compound, case, theory, remark, segregation energy from the same defect in bulk TiSi2 (negative if bound) [eV]
diffusion of the pair of substitutional B and a vacancy on Si sites along the (101) twin boundary in C54 TiSi2, with a the shortest axis and c the longest, PBEsol, not checked against measurements, -1.58
diffusion of the interstitial N along the coincidence interface of C54 TiSi2(001) with Ta-terminated WC-type TaN(0001), "matched at 7:19 surface cells, rotated by 4.2°, TaN strained by -1.2% and -1.8%, with a the shortest axis and c the longest", RPBE, the same calculation in r2SCAN missed its lab check; an idealized interface; not relaxed in its magnetic state, -2.18